Simulation summary

With DFT (r2SCAN), we obtain for ScAl3C3 [P63/mmc] (remark: without LO-TO splitting) an ω_max(Γ) of 830 cm-1.

With r2SCAN+U, we obtain for trigonal CsFe3(SeO3)2F6 [P-3m1] (remark: without LO-TO splitting) an ω_max(Γ) of 839 cm-1.

Calculations on monoclinic Ba(SCN)Cl [P21/m] with DFT (r2SCAN) (remark: without LO-TO splitting) yield an ω_max(Γ) of 2113 cm-1.

Calculations on rhombohedral Y6ZrO12 [R-3] with DFT (r2SCAN) (remark: without LO-TO splitting) yield an ω_max(Γ) of 697 cm-1.

With r2SCAN+rVV10, we obtain for monoclinic AsTe [C2] (remark: has imaginary modes; without LO-TO splitting) an ω_max(Γ) of 226 cm-1.

With r2SCAN+rVV10, we obtain for orthorhombic LuSBr [Pmmn] (remark: without LO-TO splitting) an ω_max(Γ) of 328 cm-1.

Calculations on Nd3UO6Cl3 [P63/m] with DFT (r2SCAN) (remark: without LO-TO splitting) yield an ω_max(Γ) of 713 cm-1.

With PBEsol+U, we obtain for Ba3Mn2O8 [R-3m] (remark: without LO-TO splitting) an ω_max(Γ) of 821 cm-1.

Calculations on monoclinic NaYSiS4 [P21] with DFT (r2SCAN) (remark: without LO-TO splitting) yield an ω_max(Γ) of 572 cm-1.

With r2SCAN+rVV10, we obtain for orthorhombic GaSeF [Pnnm] (remark: without LO-TO splitting) an ω_max(Γ) of 622 cm-1.

With DFT (r2SCAN), we obtain for monoclinic AgInP2O7 [P21/c] (remark: without LO-TO splitting) an ω_max(Γ) of 1239 cm-1.

With r2SCAN+U+rVV10, we obtain for C10H6CuN4NiS4 [P42/mmc] (remark: without LO-TO splitting) an ω_max(Γ) of 3480 cm-1.

With r2SCAN+rVV10, we obtain for monoclinic NaGa(NH2)4 [P21/c] (remark: has imaginary modes; without LO-TO splitting) an ω_max(Γ) of 3555 cm-1.

Calculations on tetragonal GaCrGeO6 [P42nm] with r2SCAN+U (remark: without LO-TO splitting) yield an ω_max(Γ) of 791 cm-1.

Calculations on triclinic TeSO5 [P-1] with r2SCAN+rVV10 (remark: without LO-TO splitting) yield an ω_max(Γ) of 1311 cm-1.

With DFT (r2SCAN), we obtain for orthorhombic K2IrCl5·H2O [Pnma] (remark: without LO-TO splitting) an ω_max(Γ) of 3434 cm-1.

With r2SCAN+U, we obtain for Sr2MnO3F [P4/nmm] (remark: without LO-TO splitting) an ω_max(Γ) of 589 cm-1.

Calculations on triclinic LiBeBO3 [P-1] with DFT (r2SCAN) (remark: without LO-TO splitting) yield an ω_max(Γ) of 1337 cm-1.

With DFT (r2SCAN), we obtain for monoclinic Na2Zn(OH)4 [P21/c] (remark: without LO-TO splitting) an ω_max(Γ) of 3751 cm-1.

Calculations on tetragonal AgCuPS4 [I-4] with DFT (r2SCAN) (remark: without LO-TO splitting) yield an ω_max(Γ) of 531 cm-1.

Calculations on monoclinic C12H24CaCl2N6O7 [C2] with r2SCAN+rVV10 (remark: without LO-TO splitting) yield an ω_max(Γ) of 3688 cm-1.

With r2SCAN+U, we obtain for orthorhombic BaNiO2 [Cmcm] (remark: without LO-TO splitting) an ω_max(Γ) of 600 cm-1.

Calculations on BaC2O2N2 [R-3c] with DFT (r2SCAN) (remark: without LO-TO splitting) yield an ω_max(Γ) of 1556 cm-1.

With DFT (r2SCAN), we obtain for ScZr3Sb2 [I4mm] (remark: without LO-TO splitting) an ω_max(Γ) of 247 cm-1.